CuPtPd2 (P4/mmm) | DFT-HSE06 | bulk modulus 183 GPa